First-principles data

r²SCAN+rVV10 predicts that VSn3S2Se6 (P2/m) has a density of states N(E) averaged over approximately EF ± 0.4 eV of 0.271 states/eV per atom, a spin polarization near the Fermi level of 65.08 % and a maximum local spin moment of 1.427 μ_B.

HSE06 gives UAu2 (Cmmm) (+3% biaxial strain parallel to (001)) a density of states N(E) averaged over approximately EF ± 0.4 eV of 0.564 states/eV per atom and a ⟨σ∥⟩ (tension positive) of 7.109 GPa.

PBEsol predicts that NbWTi2O8 (C222) has a density of states N(E) averaged over approximately EF ± 0.4 eV of 0.418 states/eV per atom.

PBEsol predicts that Y6As2SbBi3 (C2/m) (pressurized to 3 GPa) has a density of states N(E) averaged over approximately EF ± 0.4 eV of 0.188 states/eV per atom.

vdW-DF3-opt2 predicts that La3Cu (Pnma) has a density of states N(E) averaged over approximately EF ± 0.4 eV of 1.309 states/eV per atom.

PBEsol predicts that NiPdAuZn3 (I4/mmm) (+1.5% biaxial strain in the (110) plane, other dimensions held) has a density of states N(E) averaged over approximately EF ± 0.4 eV of 0.324 states/eV per atom, an E(ε) − E(0) of 6.227 meV atom⁻¹ and a ⟨σ∥⟩ (tension positive) of 4.772 GPa.

OFR2 predicts that TaNbZn4Tl2 (P4/mmm) has a density of states N(E) averaged over approximately EF ± 0.4 eV of 0.300 states/eV per atom.

r²SCAN+SOC gives Ta4Ru2NiAl9 (P4mm) ((001) plane strained biaxially by -4.5%, remaining dimensions unchanged) a density of states N(E) averaged over approximately EF ± 0.4 eV of 0.574 states/eV per atom, an E(ε) − E(0) of 79.74 meV atom⁻¹ and a ⟨σ∥⟩ (tension positive) of -21.07 GPa.